DFT results

- monoclinic BaPdO<sub>3</sub> [C2/m]: r2SCAN+D3(BJ)-ATM (remark: without LO-TO splitting) ω<sub>max</sub>(Γ) 599 cm-1